Simulation summary

melt-quenched amorphous InGaZnO4 (quench rate 270 K/ps), O atom (of a hydroxyl; neighbours Zn at 2.08 Å (which has 5 O), Zn at 2.11 Å (4 O), In at 2.19 Å (5 O); H at 0.975 Å; 0.98 Å from the defect) at interstitial H (charge +1; as a hydroxyl; nearest metals Zn at 2.5 Å, Zn at 2.5 Å, In at 2.7 Å, Ga at 3.0 Å and Ga at 3.0 Å) by LAK on r2SCAN geometries (remark: such values missed their lab check; a learned potential made the glass) => C_Q (e²qQ/h) of ¹⁷O -6.25 MHz, asymmetry parameter η of the electric field gradient tensor 0.44